Calculated properties

CsCuPuCl6 (C2, monoclinic); HSE; calculated minimum direct energy gap 1.27 eV
MgTeO4 (P21/c, monoclinic); r²SCAN; calculated minimum direct energy gap 2.18 eV; calculated electronic band gap Eg with SOC included 2.19 eV
Cs2PbFeCl6 (Immm); HSE; calculated minimum direct energy gap 3.61 eV; calculated electronic band gap Eg with SOC included 3.39 eV
Li3Y3NpTe8 (R-3m); HSE; calculated minimum direct energy gap 1.54 eV
CaSi7N10 (Pc); HSE; calculated minimum direct energy gap 5.22 eV; calculated electronic band gap Eg with SOC included 5.10 eV
PoCl3F (C2/m, monoclinic); r2SCAN+rVV10; calculated minimum direct energy gap 3.17 eV; calculated electronic band gap Eg with SOC included 2.50 eV
Ba3AlBi3 (Cmce); HSE; calculated minimum direct energy gap 0.76 eV; calculated electronic band gap Eg with SOC included 0.19 eV; calculated spin-orbit-corrected direct band-gap energy 0.19 eV
Fe2OF3 (Pmn21, orthorhombic); HSE; calculated minimum direct energy gap 1.60 eV
CoPd2O6 (P-31m, trigonal); HSE; calculated minimum direct energy gap 2.59 eV
Tl2CeS3 (C2/m, monoclinic); HSE; calculated minimum direct energy gap 1.21 eV; calculated electronic band gap Eg with SOC included 1.04 eV; calculated spin-orbit-corrected direct band-gap energy 1.08 eV
KNaSrBr4 (Imma, orthorhombic); r2SCAN+rVV10; calculated minimum direct energy gap 4.61 eV
Mg3InGaO6 (R3m, rhombohedral); r²SCAN; calculated minimum direct energy gap 2.93 eV
Rb5PtO2Se (P4/mmm, tetragonal); HSE; calculated minimum direct energy gap 1.67 eV
AuScSnTe3 (P21/m, monoclinic); HSE; calculated minimum direct energy gap 0.84 eV; calculated electronic band gap Eg with SOC included 0.54 eV; calculated spin-orbit-corrected direct band-gap energy 0.74 eV
AgSeCl4 (C2/c, monoclinic); HSE; calculated minimum direct energy gap 1.24 eV
Y6CrGe2S14 (P1, triclinic); r²SCAN; calculated minimum direct energy gap 0.67 eV
NaWF5 (C2/c); HSE; calculated minimum direct energy gap 2.62 eV
AcTeCl (P4/nmm, tetragonal); HSE; calculated minimum direct energy gap 1.61 eV; calculated electronic band gap Eg with SOC included 1.24 eV; calculated spin-orbit-corrected direct band-gap energy 1.24 eV
HoPSeS3 (P-1, triclinic); HSE (remark: 4f levels left out); calculated minimum direct energy gap 2.52 eV
K2YAcTe4 (P2/m, monoclinic); HSE; calculated minimum direct energy gap 2.21 eV; calculated electronic band gap Eg with SOC included 1.88 eV; calculated spin-orbit-corrected direct band-gap energy 1.90 eV
ilmenite-type MnSnO3 (R-3, rhombohedral); r2SCAN+U; calculated minimum direct energy gap 1.62 eV; calculated electronic band gap Eg with SOC included 1.55 eV
Mg2Ni(SeO3)2Cl2 (C2/m, monoclinic); HSE; calculated minimum direct energy gap 4.38 eV
Ag3BiSe3 (R3c, rhombohedral); HSE; calculated minimum direct energy gap 1.66 eV; calculated electronic band gap Eg with SOC included 0.70 eV; calculated spin-orbit-corrected direct band-gap energy 1.18 eV
PdGeF6 (R-3); GW (G₀W₀@r2SCAN); calculated minimum direct energy gap 5.69 eV; VBM quasiparticle weight Z 0.77; quasiparticle renormalization factor Z at the CBM 0.75
Bi3AlSe6 (Cmc21); r2SCAN+rVV10; calculated minimum direct energy gap 1.42 eV; calculated electronic band gap Eg with SOC included 0.92 eV
FeSi4As4 (P1); HSE; calculated minimum direct energy gap 1.87 eV; calculated electronic band gap Eg with SOC included 1.72 eV
U6O11 (Cm, monoclinic); HSE; calculated minimum direct energy gap 0.71 eV
Tl3UI2F6 (C2/m, monoclinic); HSE; calculated minimum direct energy gap 1.78 eV
DyMoO4Cl (C2/m); r²SCAN (remark: 4f levels left out); calculated minimum direct energy gap 3.30 eV
Y2SnCl8 (C2/m, monoclinic); HSE; calculated minimum direct energy gap 3.68 eV; calculated electronic band gap Eg with SOC included 3.43 eV; calculated spin-orbit-corrected direct band-gap energy 3.65 eV
ZnGeO3 (Pmma, orthorhombic); HSE; calculated minimum direct energy gap 2.96 eV; calculated electronic band gap Eg with SOC included 2.96 eV
Cu2MgI4 (P-42m, tetragonal); HSE; calculated minimum direct energy gap 3.37 eV; calculated electronic band gap Eg with SOC included 3.14 eV; calculated spin-orbit-corrected direct band-gap energy 3.14 eV